When Sc2AsS in P63/mmc is calculated with r2SCAN, the volume is 19.4 Å³/atom.

We ran DD-RSH-CAM on Ba2MgSe2Cl2 in I4/mmm and found that its calculated band gap is 3.93 eV.

When ordered Na0.5Li1.5Se in P-4m2 is calculated with PBEsol, the elastic Debye temperature is 308.7 K.

We ran LDA on CaLa2SnC in P4/mmm and found that its volume is 25.6 Å³/atom.

When ordered Ga0.2Al0.8N in I4/m is calculated with r2SCAN, the volume is 8.5 Å³/atom.

When TaNb3Ni2 in Amm2 is calculated with MACE-MPA-0 (machine-learned potential), the elastic Debye temperature is 251.7 K.

We ran r2SCAN+D3(BJ)-ATM on PdCu2 in C2/m and found that its density of states within about 0.2 eV of the Fermi level is 0.309 states/eV per atom.

We ran PET-OMAD-S (machine-learned potential) on Lu10CuAu in I4/mmm (+2.4% uniaxial strain along [001]) (remark: without LO-TO splitting) and found that its top optical phonon is 112 cm-1.